[PBEsol] S3 Se2 Te1 Ti3 (space group R3), 1 GPa: near-Fermi-level density of states (DOS, window half-width ≈ 0.2 eV) = 0.330 states/eV per atom
[r²SCAN] Nb2N (space group P42/mnm): near-Fermi-level density of states (DOS, window half-width ≈ 0.2 eV) = 0.671 states/eV per atom, directionally averaged bare plasma frequency = 4.780 eV, intraband plasma energy for polarisation parallel to the basal plane = 4.866 eV, ω_p ∥ c = 4.602 eV, product of resistivity and electron mean free path, averaged over directions = 9.452 10⁻¹⁶ Ω m², ab-plane ρ × λ = 9.559 10⁻¹⁶ Ω m²
[r²SCAN] Au2 Mo1 Pt2 (space group P3̄m1), uniaxially strained by +2% along [11̄00], zero transverse strain: near-Fermi-level density of states (DOS, window half-width ≈ 0.2 eV) = 0.815 states/eV per atom, strain energy per atom = 5.419 meV atom⁻¹, uniaxial tensile stress (negative in compression) = 5.094 GPa
[PBEsol] HfTiB4 (space group P6/mmm): near-Fermi-level density of states (DOS, window half-width ≈ 0.2 eV) = 0.125 states/eV per atom, G_VRH = 262.2 GPa, VRH Young's modulus = 591.1 GPa, elastic tensor component C11 = 648.2 GPa, elastic tensor component C12 = 62.24 GPa, elastic tensor component C13 = 124.0 GPa
[HSE06] Hf1 Sc2 Zn6 (space group P6/mmm): near-Fermi-level density of states (DOS, window half-width ≈ 0.2 eV) = 0.566 states/eV per atom
[r²SCAN] B2 Ga1 O6 Sr1 (space group R3̄), +1% biaxial strain parallel to (0001): near-Fermi-level density of states (DOS, window half-width ≈ 0.2 eV) = 0.753 states/eV per atom, strain energy per atom = 1.597 meV atom⁻¹, average in-plane stress (tensile positive) = 2.051 GPa
[PBEsol] Mg3Ca (space group Fm-3m), on the lattice of Mg3La: near-Fermi-level density of states (DOS, window half-width ≈ 0.2 eV) = 0.596 states/eV per atom, ⟨v_F⟩ = 6.315 10⁵ m/s, directionally averaged bare plasma frequency = 5.022 eV, product of resistivity and electron mean free path, averaged over directions = 14.12 10⁻¹⁶ Ω m²
[LDA] Mo1 W1 Zr2 (space group P4mm): near-Fermi-level density of states (DOS, window half-width ≈ 0.2 eV) = 0.932 states/eV per atom
[WC] Hf2Nb3Pt (space group R-3m): near-Fermi-level density of states (DOS, window half-width ≈ 0.2 eV) = 0.757 states/eV per atom
[LAK] RbLiZnF6 (space group P312), -1.5% uniaxial strain along [0001] (remark: doubtful: the average over energy may be far from the value at the Fermi level itself, and can even change the other way): near-Fermi-level density of states (DOS, window half-width ≈ 0.2 eV) = 1.129 states/eV per atom
[r²SCAN] Al1 La7 (space group Fm3̄m), at the lattice parameters of La₇In: near-Fermi-level density of states (DOS, window half-width ≈ 0.2 eV) = 1.343 states/eV per atom
[SOGGA11] Al1 Ba1 Ca1 Cu1 (space group R3m), at the lattice parameters of BaCaCuGa: near-Fermi-level density of states (DOS, window half-width ≈ 0.2 eV) = 0.919 states/eV per atom, ⟨v_F⟩ = 2.680 10⁵ m/s